Calculated properties

transition-state theory on rev-vdW-DF2//r2SCAN+rVV10 run on amorphous SiO2 terminated with free OH groups at 1.4 per nm², etch step (*O)2SiF2 + HF(g) → (*O)SiF3 + *OH (HF breaking the Si-O back bond; once the site has reacted with 1 HF), central Si with r(Si–F) = 1.58, 1.58 Å and r(Si–O) = 1.59, 1.60 Å before reaction, scissile bond 1.60 Å, A_cell = 1.45 nm² (remark: r2SCAN+rVV10 missed its lab check on barriers; one patch of a glass that a learned potential made; one site of one small amorphous model; the surface is metastable, as it has a lower form) finished: log base 10 of the number of barrier crossings per second per open site from the gas at 25 °C and 1 Torr = -5.1, log base 10 of the number of barrier crossings per second per open site from the gas at 250 °C and 1 Torr = -1.9, log base 10 of the number of barrier crossings per second per open site from the gas at 600 °C and 1 Torr = -0.1, log base 10 of the per-second reaction rate constant of the adsorbed species at 25 °C = -1.7, log base 10 of the per-second reaction rate constant of the adsorbed species at 250 °C = 4.2, log base 10 of the per-second reaction rate constant of the adsorbed species at 600 °C = 7.3
transition-state theory on HSE06-D3(BJ)//r2SCAN+rVV10 run on Si(111) terminated with one H per outermost Si atom, etch step (*Si)2SiF2 + HCl(g) → (*Si)SiClF2 + *SiH (HCl breaking the Si-Si back bond; once the site has reacted with 1 HF), simulation cell with a 1.15 nm² cross-section parallel to the surface (remark: r2SCAN+rVV10 missed its lab check on barriers) finished: log10 of the rate in s⁻¹ at which a free site reacts over the barrier with the gas at 1 Torr, 25 °C = -19.4, log10 of the rate in s⁻¹ at which a free site reacts over the barrier with the gas at 1 Torr, 250 °C = -9.9, log10 of the rate in s⁻¹ at which a free site reacts over the barrier with the gas at 1 Torr, 600 °C = -4.8, log10 of the kinetic constant in s⁻¹ for the adsorbed molecule passing over the barrier at 25 °C = -13.5, log10 of the kinetic constant in s⁻¹ for the adsorbed molecule passing over the barrier at 250 °C = -2.8